Computed values

bare rutile SnO2(110), reaction HfCl4 → HfCl3* + Cl* (dissociative adsorption), surface supercell of 1.29 nm² by r2SCAN+rVV10 (remark: sensitive to the slab's thickness; the saddle may be that of another motion) → Bader charge of the reacting Sn atom at the transition state 2.52 e, Bader charge of the reacting O atom at the transition state -1.32 e, Bader charge of the reacting Hf atom at the transition state 2.54 e, Bader charge of the reacting Cl atom at the transition state -0.59 e